HfZrO4 (Pc), F-for-O substitution neighboring the H interstitial, O site, 1 Hf + 2 Zr neighbours at a mean 2.11 Å, net moment 1 μB at charge -1 and 0 μB at charge -2; r²SCAN (remark: one charge is never the lowest (negative U); the host also self-traps holes; such energies were too low in their lab check); vertical optical emission energy, defect to valence band, charge -2 before capture 2.96 eV
monoclinic InGaZnO4 (P2/m), Mg-for-Zn substitution neighboring a N-for-O substitution, ordered cation arrangement, at the O site with 2 Ga and 2 Zn nearest neighbours, mean distance 2.03 Å, net magnetization 1 μB in charge state +2 and 0 μB in charge state +1, metastable structure in charge state +2; HSE06 (remark: one charge is never the lowest (negative U); the pair isn't bound at some charges; such energies were too low in their lab check); vertical emission energy for radiative capture of an electron by the defect in charge state +2 0.47 eV; vertical absorption energy for exciting a valence band electron to the defect at charge +2 2.55 eV
diamond cubic Si (Fd-3m), substitutional Au dopant neighboring the C interstitial, total magnetization (μB): 1 for q = 0, 0 for q = -1; HSE06 (remark: the spin is unsure; the same atoms are lower as another defect; may be a broken-symmetry spin state; such energies were too low in their lab check); vertical emission energy for radiative capture of an electron by the defect in charge state 0 0.46 eV; vertical absorption energy for exciting an electron from the defect at charge -1 to the conduction band 0.65 eV; vertical optical emission energy, defect to valence band, charge -1 before capture 0.50 eV; vertical absorption energy for exciting a valence band electron to the defect at charge 0 0.68 eV
α-Al2O3, Ge-for-Al substitution neighboring an O vacancy, spin magnetic moments of 0 and 1 μB in charge states +3 and +2, respectively, metastable in charge state +2; r²SCAN (remark: one charge is never the lowest (negative U); the pair isn't bound at some charges; such energies were too low in their lab check); vertical emission energy for radiative capture of an electron by the defect in charge state +3 3.64 eV; vertical absorption energy for exciting an electron from the defect at charge +2 to the conduction band 6.77 eV; vertical optical emission energy, defect to valence band, charge +2 before capture 0.38 eV; vertical absorption energy for exciting a valence band electron to the defect at charge +3 3.51 eV